DFT results

free-standing (111) slab of polar orthorhombic (Pca21) Hf0.5Zr0.5O2 with 5 cation layers, polar axis c, Hf and Zr in alternate planes, with 1 × (3 O replaced by 2 N) on each face per 45 Å² cell | one-shot HSE06 on r2SCAN+rVV10 orbitals and geometries (remark: not checked against measurements; includes the effect of the field from its faces' net charge) | surface excess energy per unit area, averaged over the top and bottom surfaces and referenced to the crystal and free NH3 and H2O at 0 K: 2.877 J m⁻² | E_rel w.r.t. bulk monoclinic P21/c, NH3(g) and H2O(g) at 0 K: 881.1 meV per cation | substitution energy relative to the bare film per 3 O replaced with 2 N, with NH3 as reactant and H2O as product (negative if favourable): 4.480 eV
t-HfO2 (110) slab in vacuum (P42/nmc, 6 cation layers), planes indexed using lattice constants 3.6, 3.6, 5.2 Å, after adsorption of 1 NH3 on each face of the 26 Å² cell | r2SCAN on r2SCAN+rVV10 geometries (remark: not checked against measurements; the film left that phase as it relaxed, and what it became depends on the search) | slab energy in excess of the bulk crystal and free NH3 at 0 K, divided by the total area of both surfaces: 0.406 J m⁻² | E_rel w.r.t. monoclinic P21/c bulk and NH3(g) at 0 K: 257.3 meV per cation
free-standing (011) slab of polar orthorhombic (Pca21) ZrO2 with 5 cation layers, polar axis along c, clean surfaces | one-shot HSE06 on r2SCAN+rVV10 orbitals and geometries (remark: not checked against measurements; includes the effect of the field from its faces' net charge; it may have no barrier to the lower form; only metastable) | surface excess energy per unit area relative to the parent crystal, averaged over both sides: 1.599 J m⁻² | ΔE_tot w.r.t. the bulk P21/c phase: 817.6 meV per cation